First-principles data

According to r²SCAN, Ca$_3$Ag$_4$Ga$_2$ (#12) has a calcium 3d density of states at the Fermi energy per eV per calcium atom of 0.39, a silver 4d density of states at the Fermi energy per eV per silver atom of 0.044, a gallium 4s density of states at the Fermi energy per eV per gallium atom of 0.040 and a gallium 4p density of states at the Fermi energy per eV per gallium atom of 0.82.